{"compound": "hcp Lu(0001)/CaFe2O4-type SrY2O4(100) stack", "method": "r2SCAN+rVV10 with HSE06 band edges", "remark": "this method failed a lab check: a barrier's change between two metals on one substrate", "n-type Schottky barrier [eV]": 1.05, "p-type Schottky barrier [eV]": 4.25}
{"compound": "hexagonal TaB2(10-12)/stannite Cu2CdGeTe4(001) stack", "method": "r2SCAN+rVV10 with HSE06 band edges", "remark": "this method failed a lab check: a barrier's change between two metals on one substrate", "n-type Schottky barrier [eV]": 0.42, "p-type Schottky barrier [eV]": 0.11}
{"compound": "trigonal Ti6O(0001)/cubic CdSe(111)A stack", "method": "r2SCAN+rVV10 with HSE06 band edges", "remark": "this method failed a lab check: a barrier's change between two metals on one substrate", "n-type Schottky barrier [eV]": -0.49, "p-type Schottky barrier [eV]": 1.88}
{"compound": "orthorhombic YSi(010)/hexagonal LiO(10-10) stack", "method": "r2SCAN+rVV10 with HSE06 band edges", "remark": "this method failed a lab check: a barrier's change between two metals on one substrate", "n-type Schottky barrier [eV]": 1.32, "p-type Schottky barrier [eV]": 3.05}
{"compound": "cubic LaRh2(110)/rhombohedral RbHoS2(10-11) stack", "method": "r2SCAN+rVV10 with HSE06 band edges", "remark": "this method failed a lab check: a barrier's change between two metals on one substrate; 4f levels left out", "n-type Schottky barrier [eV]": 0.42, "p-type Schottky barrier [eV]": 2.74}
{"compound": "ScB2 contact on Ge(110)", "method": "r2SCAN with HSE06 band edges", "remark": "this method failed its lab check", "n-type Schottky barrier [eV]": 0.49, "p-type Schottky barrier [eV]": 0.16}
{"compound": "tetragonal TaP(101)/cubic La2O3(110) stack", "method": "r2SCAN+rVV10 with HSE06 band edges", "remark": "this method failed a lab check: a barrier's change between two metals on one substrate", "n-type Schottky barrier [eV]": 1.94, "p-type Schottky barrier [eV]": 2.97}
{"compound": "CrB2 contact on 6H-SiC(000-1)", "method": "r2SCAN with HSE06 band edges", "remark": "this method failed its lab check", "n-type Schottky barrier [eV]": 0.66, "p-type Schottky barrier [eV]": 2.25}
{"compound": "Ti3Rh5 contact on Ge(001)", "method": "r2SCAN with HSE06 band edges", "remark": "this method failed its lab check", "n-type Schottky barrier [eV]": 0.49, "p-type Schottky barrier [eV]": 0.16}
{"compound": "PdIn contact on Ge(110)", "method": "r2SCAN with HSE06 band edges", "remark": "this method failed its lab check", "n-type Schottky barrier [eV]": 0.60, "p-type Schottky barrier [eV]": 0.05}
{"compound": "W5Si3 on Si(111), with segregated Ir", "method": "r2SCAN with HSE06 band edges", "remark": "this method failed its lab check", "n-type Schottky barrier [eV]": 0.81, "p-type Schottky barrier [eV]": 0.31}
{"compound": "TiCr2 contact on N-terminated diamond(001)", "method": "r2SCAN with HSE06 band edges", "remark": "this method failed its lab check", "n-type Schottky barrier [eV]": 3.96, "p-type Schottky barrier [eV]": 1.34}
{"compound": "CuAu(101) on top of fluorite-type CdF2(110)", "method": "r2SCAN+rVV10 with HSE06 band edges", "n-type Schottky barrier [eV]": 0.93}
{"compound": "trigonal Ta2C(01-11)/trigonal Si3N4(10-10) stack", "method": "r2SCAN+rVV10 with HSE06 band edges", "remark": "this method failed a lab check: a barrier's change between two metals on one substrate", "n-type Schottky barrier [eV]": 3.43, "p-type Schottky barrier [eV]": 2.71}
{"compound": "Gd5Si3 contact on 3C-SiC(110)", "method": "r2SCAN with HSE06 band edges", "remark": "this method failed its lab check; 4f levels left out", "n-type Schottky barrier [eV]": 0.47, "p-type Schottky barrier [eV]": 1.75}
{"compound": "Ta2Ni on AlGaN2(000-1)", "method": "r2SCAN with HSE06 band edges", "remark": "this method failed its lab check", "n-type Schottky barrier [eV]": 2.37, "p-type Schottky barrier [eV]": 1.81}
{"compound": "TaRu on InP(001)", "method": "r2SCAN with HSE06 band edges", "remark": "this method failed its lab check", "n-type Schottky barrier [eV]": 0.28, "p-type Schottky barrier [eV]": 1.05}
{"compound": "Ta3Sb contact on AlN(0001)", "method": "r2SCAN with HSE06 band edges", "remark": "this method failed its lab check", "n-type Schottky barrier [eV]": 2.48, "p-type Schottky barrier [eV]": 3.13}
{"compound": "cubic HfN(100)/tetragonal ZnGeAs2(110) stack", "method": "r2SCAN+rVV10 with HSE06 band edges", "remark": "this method failed a lab check: a barrier's change between two metals on one substrate", "n-type Schottky barrier [eV]": 0.35, "p-type Schottky barrier [eV]": 0.67}
{"compound": "I4/mmm Gd2BiO2(001) on P-6m2 GaSe(0001)", "method": "r2SCAN+rVV10 with HSE06 band edges", "remark": "this method failed a lab check: a barrier's change between two metals on one substrate; 4f levels left out", "n-type Schottky barrier [eV]": 0.78, "p-type Schottky barrier [eV]": 1.00}
{"compound": "amorphous Al0.6Hf0.4O1.7 on 4H-SiC", "method": "r2SCAN with hybrid band edges", "remark": "a learned potential made the glass; this method failed a lab check: barrier for electrons", "CBO (barrier for electrons) [eV]": 0.945}
{"compound": "ZrB12 contact on AlGaN2(0001)", "method": "r2SCAN with HSE06 band edges", "remark": "this method failed its lab check", "n-type Schottky barrier [eV]": 2.42, "p-type Schottky barrier [eV]": 1.76}
{"compound": "TaSi2 contact on Si(111), with interfacial Ge", "method": "r2SCAN with HSE06 band edges", "remark": "this method failed its lab check", "n-type Schottky barrier [eV]": 0.48, "p-type Schottky barrier [eV]": 0.63}
{"compound": "C2/m Pt3Si(11-1) on R-3 MgPSe3(0001)", "method": "r2SCAN+rVV10 with HSE06 band edges", "remark": "this method failed a lab check: a barrier's change between two metals on one substrate", "n-type Schottky barrier [eV]": 1.60, "p-type Schottky barrier [eV]": 1.40}